Task: estimate the r²SCAN+rVV10 and HSE06 result for MnC6N2H4Br2 (space group P21) (remark: signs depend on the cell's orientation).
Answer: piezoelectric matrix element e34 (stress-charge form) 0.05 C m⁻² and piezoelectric matrix element e36 (stress-charge form) -0.01 C m⁻²

Task: estimate the r²SCAN+rVV10 and r²SCAN result for Ba2ScGaTe5 (space group Cmc21) (remark: signs depend on the cell's orientation).
Answer: piezoelectric matrix element e15 (stress-charge form) 0.08 C m⁻², piezoelectric matrix element e24 (stress-charge form) -0.04 C m⁻², piezoelectric matrix element e31 (stress-charge form) 0.08 C m⁻², piezoelectric matrix element e32 (stress-charge form) 0.33 C m⁻² and piezoelectric matrix element e33 (stress-charge form) -0.11 C m⁻²

Q: What does r2SCAN give for La4Ga6O15 (space group Ima2) (remark: signs depend on the cell's orientation)?
A: The piezoelectric matrix element e15 (stress-charge form) is 0.94 C m⁻², the piezoelectric matrix element e24 (stress-charge form) is 0.09 C m⁻², the piezoelectric matrix element e31 (stress-charge form) is -0.01 C m⁻², the piezoelectric matrix element e32 (stress-charge form) is -0.29 C m⁻² and the piezoelectric matrix element e33 (stress-charge form) is -0.10 C m⁻².

Q: What does r²SCAN+rVV10 and r²SCAN give for CaAs2S4 (space group P1) (remark: signs depend on the cell's orientation)?
A: The piezoelectric matrix element e11 (stress-charge form) is 0.34 C m⁻², the piezoelectric matrix element e12 (stress-charge form) is 0.11 C m⁻², the piezoelectric matrix element e13 (stress-charge form) is -0.05 C m⁻², the piezoelectric matrix element e14 (stress-charge form) is 0.13 C m⁻², the piezoelectric matrix element e15 (stress-charge form) is 0.11 C m⁻² and the piezoelectric matrix element e16 (stress-charge form) is -0.14 C m⁻².

Task: estimate the r2SCAN result for Li2ZnSiO4 (space group Pmn21) (remark: signs depend on the cell's orientation).
Answer: piezoelectric matrix element e15 (stress-charge form) 0.31 C m⁻², piezoelectric matrix element e24 (stress-charge form) 0.29 C m⁻², piezoelectric matrix element e31 (stress-charge form) 0.46 C m⁻², piezoelectric matrix element e32 (stress-charge form) 0.46 C m⁻² and piezoelectric matrix element e33 (stress-charge form) -0.84 C m⁻²

Q: What does r2SCAN give for ordered BeTe0.6Se0.4 (space group I-4m2) (remark: signs depend on the cell's orientation)?
A: The piezoelectric matrix element e15 (stress-charge form) is 0.28 C m⁻² and the piezoelectric matrix element e31 (stress-charge form) is 0.28 C m⁻².

Q: What does r2SCAN give for LiH2PO4 (space group Pna21) (remark: signs depend on the cell's orientation)?
A: The piezoelectric matrix element e15 (stress-charge form) is 0.01 C m⁻², the piezoelectric matrix element e24 (stress-charge form) is 0.17 C m⁻², the piezoelectric matrix element e31 (stress-charge form) is 0.14 C m⁻², the piezoelectric matrix element e32 (stress-charge form) is 0.14 C m⁻² and the piezoelectric matrix element e33 (stress-charge form) is 0.27 C m⁻².

Q: What does r²SCAN+rVV10 and r²SCAN give for Cd3BeTe4 (space group I-42m) (remark: signs depend on the cell's orientation)?
A: The piezoelectric matrix element e14 (stress-charge form) is -0.09 C m⁻² and the piezoelectric matrix element e36 (stress-charge form) is -0.04 C m⁻².

Q: What does r2SCAN give for ScTaCo2Sb2 (space group Pmn21) (remark: signs depend on the cell's orientation)?
A: The piezoelectric matrix element e15 (stress-charge form) is 0.54 C m⁻², the piezoelectric matrix element e24 (stress-charge form) is -0.36 C m⁻², the piezoelectric matrix element e31 (stress-charge form) is 0.56 C m⁻², the piezoelectric matrix element e32 (stress-charge form) is -0.36 C m⁻² and the piezoelectric matrix element e33 (stress-charge form) is 0.10 C m⁻².

Q: What does r2SCAN give for LuY3O6 (space group C2) (remark: signs depend on the cell's orientation)?
A: The piezoelectric matrix element e34 (stress-charge form) is 0.04 C m⁻² and the piezoelectric matrix element e36 (stress-charge form) is 0.00 C m⁻².

Task: estimate the r²SCAN+rVV10 and r²SCAN result for Ge3TeSe2 (space group P3m1) (remark: signs depend on the cell's orientation).
Answer: piezoelectric matrix element e15 (stress-charge form) 2.66 C m⁻², piezoelectric matrix element e22 (stress-charge form) 1.22 C m⁻², piezoelectric matrix element e31 (stress-charge form) -0.10 C m⁻² and piezoelectric matrix element e33 (stress-charge form) 2.23 C m⁻²

Task: estimate the r²SCAN+U and HSE06 result for Zn3FeInO6 (space group R3m) (remark: signs depend on the cell's orientation).
Answer: piezoelectric matrix element e15 (stress-charge form) -0.09 C m⁻², piezoelectric matrix element e22 (stress-charge form) 0.11 C m⁻², piezoelectric matrix element e31 (stress-charge form) -0.08 C m⁻² and piezoelectric matrix element e33 (stress-charge form) 0.40 C m⁻²

Q: What does r2SCAN give for BaBr2F8 (space group I-4) (remark: signs depend on the cell's orientation)?
A: The piezoelectric matrix element e14 (stress-charge form) is -0.18 C m⁻², the piezoelectric matrix element e15 (stress-charge form) is -0.03 C m⁻², the piezoelectric matrix element e31 (stress-charge form) is 0.13 C m⁻² and the piezoelectric matrix element e36 (stress-charge form) is -0.41 C m⁻².

Q: What does r2SCAN give for Ba2BiVO6 (space group Cmc21) (remark: signs depend on the cell's orientation)?
A: The piezoelectric matrix element e15 (stress-charge form) is -0.10 C m⁻², the piezoelectric matrix element e24 (stress-charge form) is -0.27 C m⁻², the piezoelectric matrix element e31 (stress-charge form) is 0.20 C m⁻², the piezoelectric matrix element e32 (stress-charge form) is 0.19 C m⁻² and the piezoelectric matrix element e33 (stress-charge form) is 0.34 C m⁻².

Task: estimate the r²SCAN and HSE06 result for Gd3MgAlS7 (space group P63) (remark: signs depend on the cell's orientation).
Answer: piezoelectric matrix element e14 (stress-charge form) 0.02 C m⁻², piezoelectric matrix element e15 (stress-charge form) 0.06 C m⁻², piezoelectric matrix element e31 (stress-charge form) -0.12 C m⁻² and piezoelectric matrix element e33 (stress-charge form) -1.08 C m⁻²

Q: What does r2SCAN give for AlSiCN (space group P3m1) (remark: signs depend on the cell's orientation)?
A: The piezoelectric matrix element e15 (stress-charge form) is 0.29 C m⁻², the piezoelectric matrix element e22 (stress-charge form) is 0.17 C m⁻², the piezoelectric matrix element e31 (stress-charge form) is 0.41 C m⁻² and the piezoelectric matrix element e33 (stress-charge form) is -1.01 C m⁻².

Task: estimate the r²SCAN+U and HSE06 result for Be3Mn4Si3O12Se (space group P-43n) (remark: signs depend on the cell's orientation).
Answer: piezoelectric matrix element e14 (stress-charge form) 0.19 C m⁻²

Task: estimate the r2SCAN result for Na3Ca3GaP4 (space group P63mc) (remark: signs depend on the cell's orientation).
Answer: piezoelectric matrix element e15 (stress-charge form) 0.05 C m⁻², piezoelectric matrix element e31 (stress-charge form) 0.30 C m⁻² and piezoelectric matrix element e33 (stress-charge form) -0.62 C m⁻²

Task: estimate the r²SCAN and HSE06 result for Gd3Lu5O12 (space group P1) (remark: signs depend on the cell's orientation).
Answer: piezoelectric matrix element e31 (stress-charge form) 0.02 C m⁻², piezoelectric matrix element e32 (stress-charge form) 0.01 C m⁻², piezoelectric matrix element e33 (stress-charge form) 0.04 C m⁻², piezoelectric matrix element e34 (stress-charge form) 0.04 C m⁻², piezoelectric matrix element e35 (stress-charge form) 0.02 C m⁻² and piezoelectric matrix element e36 (stress-charge form) 0.01 C m⁻²

Q: What does r2SCAN give for Ga2GeSe (space group I-42d) (remark: signs depend on the cell's orientation)?
A: The piezoelectric matrix element e14 (stress-charge form) is 0.45 C m⁻² and the piezoelectric matrix element e36 (stress-charge form) is 0.42 C m⁻².

Q: What does r²SCAN+rVV10 and r²SCAN give for BaAg2GeSe2S2 (space group C2) (remark: signs depend on the cell's orientation)?
A: The piezoelectric matrix element e34 (stress-charge form) is 0.01 C m⁻² and the piezoelectric matrix element e36 (stress-charge form) is 0.16 C m⁻².

Task: estimate the r²SCAN+U and HSE06 result for BaCuCoF6 (space group C2) (remark: signs depend on the cell's orientation).
Answer: piezoelectric matrix element e34 (stress-charge form) -0.01 C m⁻² and piezoelectric matrix element e36 (stress-charge form) 0.24 C m⁻²

Q: What does r2SCAN give for ZrTiO4 (space group P1) (remark: signs depend on the cell's orientation)?
A: The piezoelectric matrix element e11 (stress-charge form) is -0.02 C m⁻², the piezoelectric matrix element e12 (stress-charge form) is -0.20 C m⁻², the piezoelectric matrix element e13 (stress-charge form) is -0.12 C m⁻², the piezoelectric matrix element e14 (stress-charge form) is 0.27 C m⁻², the piezoelectric matrix element e15 (stress-charge form) is 0.52 C m⁻² and the piezoelectric matrix element e16 (stress-charge form) is -0.70 C m⁻².

Q: What does r2SCAN give for PtSnSe (space group Pca21) (remark: signs depend on the cell's orientation)?
A: The piezoelectric matrix element e15 (stress-charge form) is -0.19 C m⁻², the piezoelectric matrix element e24 (stress-charge form) is -0.04 C m⁻², the piezoelectric matrix element e31 (stress-charge form) is -0.24 C m⁻², the piezoelectric matrix element e32 (stress-charge form) is 0.13 C m⁻² and the piezoelectric matrix element e33 (stress-charge form) is 0.11 C m⁻².

Q: What does r2SCAN give for Rb4CdV5O15Cl (space group P4) (remark: signs depend on the cell's orientation)?
A: The piezoelectric matrix element e14 (stress-charge form) is -0.09 C m⁻², the piezoelectric matrix element e15 (stress-charge form) is -0.05 C m⁻², the piezoelectric matrix element e31 (stress-charge form) is 0.05 C m⁻² and the piezoelectric matrix element e33 (stress-charge form) is -0.54 C m⁻².

Q: What does r²SCAN+rVV10 and r²SCAN give for CuInTeS (space group Cc) (remark: signs depend on the cell's orientation)?
A: The piezoelectric matrix element e31 (stress-charge form) is 0.15 C m⁻², the piezoelectric matrix element e32 (stress-charge form) is -0.16 C m⁻², the piezoelectric matrix element e33 (stress-charge form) is 0.01 C m⁻² and the piezoelectric matrix element e35 (stress-charge form) is -0.01 C m⁻².

Task: estimate the r2SCAN result for TiRhAs (space group F-43m) (remark: signs depend on the cell's orientation).
Answer: piezoelectric matrix element e14 (stress-charge form) -0.44 C m⁻²

Q: What does r2SCAN give for SrBi3CuS6 (space group Pmc21) (remark: signs depend on the cell's orientation)?
A: The piezoelectric matrix element e15 (stress-charge form) is 1.19 C m⁻², the piezoelectric matrix element e24 (stress-charge form) is 0.03 C m⁻², the piezoelectric matrix element e31 (stress-charge form) is 0.21 C m⁻², the piezoelectric matrix element e32 (stress-charge form) is -0.03 C m⁻² and the piezoelectric matrix element e33 (stress-charge form) is 0.13 C m⁻².

Task: estimate the r²SCAN+rVV10 and r²SCAN result for Cd4Te2SeS (space group I-42m) (remark: signs depend on the cell's orientation).
Answer: piezoelectric matrix element e14 (stress-charge form) 0.16 C m⁻² and piezoelectric matrix element e36 (stress-charge form) 0.16 C m⁻²

Q: What does r²SCAN+rVV10 and r²SCAN give for KLaGeS4 (space group P21) (remark: signs depend on the cell's orientation)?
A: The piezoelectric matrix element e14 (stress-charge form) is -0.01 C m⁻², the piezoelectric matrix element e16 (stress-charge form) is -0.04 C m⁻², the piezoelectric matrix element e21 (stress-charge form) is 0.21 C m⁻², the piezoelectric matrix element e22 (stress-charge form) is 0.77 C m⁻², the piezoelectric matrix element e23 (stress-charge form) is -0.07 C m⁻² and the piezoelectric matrix element e25 (stress-charge form) is -0.02 C m⁻².

Task: estimate the r²SCAN+U and PBEsol+U result for MnTiVSe4 (space group Cm) (remark: signs depend on the cell's orientation).
Answer: piezoelectric matrix element e11 (stress-charge form) -0.60 C m⁻², piezoelectric matrix element e12 (stress-charge form) 0.06 C m⁻², piezoelectric matrix element e13 (stress-charge form) 0.05 C m⁻², piezoelectric matrix element e15 (stress-charge form) 0.22 C m⁻², piezoelectric matrix element e24 (stress-charge form) -0.29 C m⁻² and piezoelectric matrix element e26 (stress-charge form) -0.26 C m⁻²

Task: estimate the r²SCAN+rVV10 and r²SCAN result for CuIn3Se5 (space group P1) (remark: signs depend on the cell's orientation).
Answer: piezoelectric matrix element e11 (stress-charge form) -0.03 C m⁻², piezoelectric matrix element e12 (stress-charge form) 0.12 C m⁻², piezoelectric matrix element e13 (stress-charge form) -0.12 C m⁻², piezoelectric matrix element e14 (stress-charge form) 0.11 C m⁻², piezoelectric matrix element e15 (stress-charge form) 0.07 C m⁻² and piezoelectric matrix element e16 (stress-charge form) 0.04 C m⁻²